First-principles data

SevenNet-l3i5 (machine-learned potential) gives the (11-20) facet of Ru2Co2NiAl5 in R-3m (8.2 Å film) an E_surf of 1.84 J/m^2.
optB86b-vdW predicts that the (1 0 0) facet of SnSeTe in C2/m (5.8 Å film) (remark: doubtful: it includes the strain energy of another functional's geometry) has an E_surf of 0.21 J/m^2.
LDA gives the (11-20) facet of Mo2Ru3Ni in P-6m2 (5.4 Å film) (remark: doubtful: it includes the strain energy of another functional's geometry) an E_surf of 3.32 J/m^2.
PBEsol predicts that the (1 0 0) facet of YCuSb2 in P4/nmm (8.5 Å film) has an E_surf of 0.95 J/m^2.
HSE06 predicts that the (1 1 0) facet of Ga2GeSe in I-42d (4.0 Å film) has an E_surf of 0.45 J/m^2.
HSE06 gives the (0 0 1) facet of LaAuS2 in Pmma (5.8 Å film) an E_surf of 0.24 J/m^2.
TM gives the (0001) facet of Ba3AlN3 in P63/m (11.1 Å film) (remark: doubtful: it includes the strain energy of another functional's geometry) an E_surf of 0.51 J/m^2.
HSE06 predicts that the (110) surface of Na3LiWO5 in P-1 (8.7 Å film) has an E_surf of 0.42 J/m^2.
PBEsol gives the (11-20) facet of Nb2WCN2 in P-6m2 (5.9 Å film) an E_surf of 3.04 J/m^2.
PET-OMAD-S (machine-learned potential) predicts that the (100) surface of MgAg2TiS4 in I-4 (11.3 Å film) has an E_surf of 0.49 J/m^2.
MACE-MPA-0 (machine-learned potential) predicts that the (1 1 0) facet of Ti2Nb2CN3 in P4/mmm (8.6 Å film) has an E_surf of 1.28 J/m^2.
MACE-MPA-0 (machine-learned potential) gives the (11-20) facet of Hf2PbC MAX phase (5.0 Å film) an E_surf of 1.78 J/m^2.
HSE06 predicts that the (1 0 0) facet of RhPt3 in I4/mmm (7.8 Å film) (remark: doubtful: it includes the strain energy of another functional's geometry) has an E_surf of 2.10 J/m^2.
PET-OMat-S (machine-learned potential) predicts that the (11-20) facet of TlGeSbBr6 in P312 (3.6 Å film) has an E_surf of 0.11 J/m^2.
PBEsol gives the (11-20) facet of TaCrB4 in P6/mmm (4.6 Å film) an E_surf of 3.02 J/m^2.
TM gives the (0 1 0) facet of CaRhBi in Pnma (9.3 Å film) (remark: doubtful: it includes the strain energy of another functional's geometry) an E_surf of 0.94 J/m^2.
MACE-MPA-0 (machine-learned potential) gives the (0001) facet of TaNb2Co9 in R-3m (12.3 Å film) an E_surf of 2.25 J/m^2.
HSE06 predicts that the (10-10) facet of Os2B3 in P63/mmc (5.1 Å film) (remark: doubtful: it includes the strain energy of another functional's geometry) has an E_surf of 2.96 J/m^2.
HISS gives the (0 1 0) facet of In6Ga2Bi in C2/m (9.4 Å film) (remark: doubtful: it includes the strain energy of another functional's geometry) an E_surf of 0.37 J/m^2.
r2SCAN-L gives the (1 1 0) facet of ScTaRuFe in F-43m (8.7 Å film) (remark: doubtful: it includes the strain energy of another functional's geometry) an E_surf of 2.32 J/m^2.
HISS+SOC predicts that the (110) surface of TiIrZn2 in F-43m (8.6 Å film) (remark: doubtful: it includes the strain energy of another functional's geometry) has an E_surf of 1.75 J/m^2.
LDA predicts that the (11-20) facet of KLiS in P63/mmc (6.2 Å film) (remark: doubtful: it includes the strain energy of another functional's geometry) has an E_surf of 0.60 J/m^2.
HSE06 gives the (1 1 0) facet of In2Se in C2/m (7.8 Å film) (remark: doubtful: it includes the strain energy of another functional's geometry) an E_surf of 0.20 J/m^2.
PBEsol gives the (10-10) facet of CaCuBi in P-62m (6.2 Å film) an E_surf of 0.85 J/m^2.